When the reaction O-Sb(OEt)2* + H2S → O-Sb(OEt)(SH)* + EtOH (co-reactant's ligand exchange; following O-H* + Sb(OEt)3 → O-Sb(OEt)2* + EtOH; the grafted Sb is bonded to one O of the surface) on α-cristobalite SiO2(101) surface with a single-silanol density of 4.9 nm⁻² (1.63 nm² surface cell) is calculated with transition-state theory on rev-vdW-DF2//r2SCAN+rVV10 (remark: r2SCAN+rVV10 missed its lab check on barriers), the log10(k/s⁻¹) from the adsorbed state at 300 °C is 7.9 and the log10(k/s⁻¹) from the adsorbed state at 400 °C is 8.4.